DFT results

| Compound | System | Theory | Remark | Result |
|---|---|---|---|---|
| silicon-rich hydrogenated amorphous silicon nitride (SiN:H) with 13% H (modelled as Si52N56H16) | reaction Si-N + NH3 → Si-NH2 + H-N of one molecule with one Si-N bond, at one 1.71 Å bond picked as typical, with the attacked Si bonded to 1 H and 3 N, and the leaving N to 3 Si at angles of 115° and 118° to the bond, with the molecule beside it, before it reacts | r²SCAN+rVV10 | the glass is a bond-switching model; other bonds change too | distance from the attacked Si to the leaving N 1.72 Å; distance from the attacked Si to the molecule's N 3.43 Å; distance from the molecule's N to the transferred H 1.01 Å; distance from the leaving N to the transferred H 2.66 Å |
| amorphous phase of Hf2Si2O5N2 | reaction Si-N + NH3 → Si-NH2 + H-N of one molecule with one Si-N bond, at one 1.7 Å bond picked as typical, with the attacked Si bonded to 2 O and 2 N, and the leaving N to 3 Si at angles of 122° and 123° to the bond, with the molecule beside it, before it reacts | r²SCAN+rVV10 | a learned potential made the glass; other bonds change too | distance from the attacked Si to the leaving N 1.70 Å; distance from the attacked Si to the molecule's N 4.87 Å; distance from the molecule's N to the transferred H 1.03 Å; distance from the leaving N to the transferred H 4.54 Å |
| amorphous Si4O5N2 | reaction Si-N + NH3 → Si-NH2 + H-N of one molecule with one Si-N bond, at one 1.71 Å bond picked as typical, with the attacked Si bonded to 1 O and 3 N, and the leaving N to 3 Si at angles of 113° and 119° to the bond, with the molecule beside it, before it reacts | r²SCAN+rVV10 | a learned potential made the glass; other bonds change too | distance from the attacked Si to the leaving N 1.71 Å; distance from the attacked Si to the molecule's N 3.80 Å; distance from the molecule's N to the transferred H 1.02 Å; distance from the leaving N to the transferred H 4.77 Å |
| amorphous SiOCN with 11% H (modelled as Si40O40N18C10H14) | reaction Si-N + NH3 → Si-NH2 + H-N of one molecule with one Si-N bond, at one 1.73 Å bond picked as typical, with the attacked Si bonded to 2 O, 1 N and 1 C, and the leaving N to 3 Si at angles of 116° and 118° to the bond, in the product | r²SCAN+rVV10 | the glass is a bond-switching model; the attacked bond doesn't fully break | distance from the attacked Si to the leaving N 1.97 Å; distance from the attacked Si to the molecule's N 1.82 Å; distance from the molecule's N to the transferred H 3.53 Å; distance from the leaving N to the transferred H 1.03 Å |
| non-crystalline SiCN hydrogenated to 39 at.% H (cell formula Si36N22C28H54) | reaction Si-N + CH3OH → Si-OCH3 + H-N of one molecule with one Si-N bond, at one 1.77 Å bond picked as typical, with the attacked Si bonded to 1 N and 3 C, and the leaving N to 3 Si at angles of 113° and 119° to the bond, with the molecule beside it, before it reacts | r²SCAN+rVV10 | the glass is a bond-switching model | distance from the attacked Si to the leaving N 1.78 Å; distance from the attacked Si to the molecule's O 3.71 Å; distance from the molecule's O to the transferred H 0.98 Å; distance from the leaving N to the transferred H 2.01 Å |